DFT results

1. single Ir adatom on bare C54-TiSi2(001): r2SCAN+rVV10 (remark: this method missed its lab check on barriers; the search for paths was incomplete; a lower route may have been missed; a lower site may have been missed; the adatom is metastable, as it's lower once it enters or rearranges the surface; it may sink or react before it hops; a saddle lies slightly off the traced path; the thin slab distorts; the surface is metastable, as it has a lower form) adatom migration barrier for hopping in the most favorable direction 0.584 eV
2. diffusion of Ir along the coincidence interface between Rh(111) and Ti-terminated TiN(111), near-coincidence 16:13 cell, rotated through 13.9°, TiN layer under -0.4% and -0.4% in-plane strain: RPBE (remark: the same calculation in r2SCAN missed its lab check; an idealized interface; metastable, as the host can rebuild around the defect) E_segr vs the solute in its ground-state site in bulk Rh (<0 = bound) -0.06 eV
3. baddeleyite (zirconium oxide), gold at the zirconium position (Au_Zr), charge +2, spin 1/2, about C1 symmetry, nucleus: Zr with 7 O at 2.03 to 2.28 Å, 2.17 Å from the atom with the most spin: r2SCAN on HSE06 geometries CQ(⁹¹Zr) -22.4 MHz, Voronoi spin population of the atom -0.013 electrons
4. HZO (space group Pc, no. 7), pair made of nitrogen at the oxygen position and tungsten at the hafnium position (N_O–W_Hf), ordered alloy, ground-state structure in each charge state: DFT-r2SCAN (remark: the supercell may bias an open shell's anisotropy; not checked against measurements) change in formation energy per unit tensile biaxial strain in the (001) plane for charge state -1 with the Fermi level at the valence band maximum 11 meV/%, strain coefficient of the formation energy for uniaxial stress along [100], tension positive, charge state q = -1, EF = VBM 34 meV/%